Simulation summary

| Compound | Symmetry | Theory | VRH shear modulus G [GPa] | Young's modulus E in the Hill approximation [GPa] | Isotropic Poisson ratio (VRH) | Polycrystalline longitudinal sound velocity [km s⁻¹] | v_t (polycrystal) [km s⁻¹] | Debye characteristic temperature from elastic data [K] |
|---|---|---|---|---|---|---|---|---|
| CdGa4S7 | C2/c | MACE-MPA-0 (machine-learned potential) | 18.79 | 49.53 | 0.318 | 4.419 | 2.284 | 265.2 |